First-principles data

## Ge dangling bond backed by two Si and one Ge near the interface of SiO$_{2}$ on relaxed Si$_{0.25}$Ge$_{0.75}$(001), 1.4 Å into the Si0.25Ge0.75 from interface 1, total charge +1, reaction: Ge-H + H in a bond of the channel → bare Ge + H2
r2SCAN results
remark: one path at one site in one model; the same calculation in HSE06 missed its lab check
energy of the transition state measured from the separated neutral dangling bond, H$_{2}$ gas molecule and hole at the top of the Si$_{0.25}$Ge$_{0.75}$ valence band: 1.26 eV
product-state energy referenced to the neutral dangling bond alone, gaseous H$_{2}$ and a hole at the valence band edge of Si$_{0.25}$Ge$_{0.75}$: 0.38 eV